Calculated properties

r2SCAN+rVV10 gives a surface O atom (bonded to H and Zn, and to Zr of the adsorbate; donating an H bond to O; 0.6 Å above the adsorbate-free surface's top heavy atom) beside the adsorbed product of the step O-H* + ZrCp(NMe2)3 → O-Zr(C5H5)(NMe2)2* + HNMe2 on hydroxylated wurtzite ZnO(0001), with 5.6 bridging OH per nm² (coverage 0.92 per nm²) (remark: the slab has an unscreened polarization field; the product may have lower forms) an O–H bond length of 1.02 angstrom, an O–Zn bond length of 1.98 angstrom, an O–Zr bond length to the adsorbate of 2.06 angstrom and a H···O hydrogen-bond length (as donor) of 1.59 angstrom.

r2SCAN+rVV10 gives a surface O atom (bonded to H and Si, and to Fe of the adsorbate; level with the adsorbate-free surface's top heavy atom) beside the adsorbed product of the step O-Fe(C5H5)* + H2O → O-Fe(OH)* + CpH (earlier: FeCp2 binds at O-H and loses Cp as CpH) on α-cristobalite SiO2(101) with 4.9 single silanols per nm² (coverage 0.61 per nm²) (remark: the product may have lower forms) an O–H bond length of 0.97 angstrom, an O–Si bond length of 1.66 angstrom and an O–Fe bond length to the adsorbate of 2.21 angstrom.